Computed values

Crystal & Symmetry & Functional & Mixing energy relative to Ca6As2Cl3Br3 and Ca6As2I3Br3 in the P-4m2 structure [meV atom⁻¹] \\
\hline
Ca6As2I2ClBr3 & No. 115 & PBEsol & 6.560 \\